First-principles data

DyBe13 (Fm-3c) by r²SCAN => Dy 5d projected DOS at the Fermi level (states/eV per Dy atom) 0.57
monoclinic MnZr4Te8 (C2/m, No. 12) by r2SCAN+rVV10 => Mn 3d projected DOS at the Fermi level (states/eV per Mn atom) 0.22, Zr 4d projected DOS at the Fermi level (states/eV per Zr atom) 0.79, Te 5s projected DOS at the Fermi level (states/eV per Te atom) 0.007, Te 5p projected DOS at the Fermi level (states/eV per Te atom) 0.10
monoclinic Ca2ScPt2 (C2/c, No. 15) by r²SCAN => Ca 3d projected DOS at the Fermi level (states/eV per Ca atom) 0.36, Sc 3d projected DOS at the Fermi level (states/eV per Sc atom) 0.75, Pt 5d projected DOS at the Fermi level (states/eV per Pt atom) 0.12
orthorhombic La3Rh2Ga2 (Pbcm, No. 57) by r²SCAN => La 5d projected DOS at the Fermi level (states/eV per La atom) 0.49, La 4f projected DOS at the Fermi level (states/eV per La atom) 0.074, Rh 4d projected DOS at the Fermi level (states/eV per Rh atom) 0.25, Ga 4s projected DOS at the Fermi level (states/eV per Ga atom) 0.024, Ga 4p projected DOS at the Fermi level (states/eV per Ga atom) 0.48